Computed values

We ran r²SCAN on a neutral magnesium-site vacancy (VMg) in Ga1 Mg1 Pt2 [P6₃/mmc] (32-site supercell) and found that its density of states within about 0.4 eV of the Fermi level is 0.384 states/eV per atom.
We ran r2SCAN+SOC on Ge1 Y2 [P31m] and found that its density of states within about 0.4 eV of the Fermi level is 1.088 states/eV per atom.
We ran r2SCAN+SOC on a zinc atom occupying an aluminum lattice site (Zn_Al) in Al1 Ir3 V2 [P4/mmm] (1/4 substitution) and found that its substitution energy is 1.34 eV.
When a neutral Pt-on-Si antisite (site 1 of 3) in Ca2PtPd3Si4 [P-4m2] (40-atom cell) is calculated with WC, the density of states within about 0.4 eV of the Fermi level is 0.471 states/eV per atom.
We ran SevenNet-0 (machine-learned potential) on CoRu5Ni2Cu6 [Amm2] and found that its volume is 12.7 Å³ per atom.
We ran SOGGA on a tin atom occupying an iridium lattice site (SnIr) in Ba2 Ir1 O4 [I4/mmm] (1/5 substitution) (remark: doubtful: it includes the strain energy of another functional's geometry) and found that its substitution energy is -3.37 eV.
We ran r²SCAN on a silicon atom occupying a gallium lattice site (SiGa) in Al1 Ga1 In2 Sb4 [P4̄m2] (1/4 substitution) (remark: doubtful) and found that its substitution energy is 1.40 eV.
We ran r2SCAN-L on As1 Sc1 Sr1 [P4/nmm] and found that its density of states within about 0.2 eV of the Fermi level is 0.821 states/eV per atom.